DFT results

Calculations on the etch step *Ga + *AsH2 + HCl(g) → *Ga-Cl + AsH3(g) (HCl turning AsH2 into AsH3, with its Cl going to Ga; once the site has reacted with 2 HCl) on bare In0.5Ga0.5As(110) (1.46 nm² cell) with r²SCAN+rVV10 (remark: the alloy is an ordered stand-in; charges from the smooth valence density) yield a net Bader charge on the As atom involved in the reaction at the transition state of 0.22 e, a net Bader charge on the In atom involved in the reaction at the transition state of 0.72 e, a net Bader charge on the Cl atom involved in the reaction at the transition state of -0.51 e and a net Bader charge on the H atom involved in the reaction at the transition state of 0.16 e.